crystal, symmetry, system, method, remark, result
trigonal zinc mercury telluride ZnHgTe₂, "P3m1, no. 156", -1.5% biaxial strain in the (11-20) plane, DFT-PBEsol, -, ΔE vs. the undeformed cell 3.151 meV per atom; mean in-plane stress (negative in compression) -1.079 GPa
hexagonal copper aluminum gallium oxide Cu₂AlGaO₄, "P-6m2, no. 187", 2 + 2 superlattice, DFT-PBEsol, doubtful, harmonic average of the effective mass of holes over crystal directions 1.745 m_e
rhombohedral potassium silver phosphide K₃Ag₃P₂, "R-3m, no. 166", -, DFT-PBEsol, -, electron effective mass m* 0.28 m_e
orthorhombic Zn₄Se₃Te, "Pmm2, no. 25", -, hybrid DFT (HSE06), -, calculated min. direct gap 2.197 eV
tetragonal SrMn₂Sn₂ intermetallic, "I4/mmm, no. 139", -, PBEsol+SOC, -, calculated band-gap energy 0.00 eV
cubic titanium silver telluride TiAg₃Te₄, "P-43m, no. 215", -, hybrid DFT (HSE06), doubtful: it includes the strain energy of another functional's geometry, formation energy per atom -0.37 eV per atom
tetragonal iridium zinc silicide Ir₂ZnSi, "P4/mmm, no. 123", -, rev-vdW-DF2, -, density of states within about 0.2 eV of the Fermi energy 0.357 states/eV per atom
rhombohedral CdGaSbSe, "R3m, no. 160", -, AM05, doubtful: it includes the strain energy of another functional's geometry, formation energy per atom -0.35 eV per atom
cubic HfMnPtRh intermetallic, "F-43m, no. 216", -, SCAN, -, calculated band-gap energy 0.00 eV
rhombohedral YNb₃Al₈ intermetallic, "R3m, no. 160", -, DFT (LDA), -, density of states within about 0.4 eV of the Fermi energy 0.456 states/eV per atom
cubic Nd₃SiN, "Pm-3m, no. 221", -, MACE-MPA-0 (machine-learned potential), without LO-TO splitting, top zone-centre optical mode 294 cm⁻¹
tetragonal Zn₂SeTe, "I-42d, no. 122", -, LDA+U, -, electron effective mass m* 0.09 m_e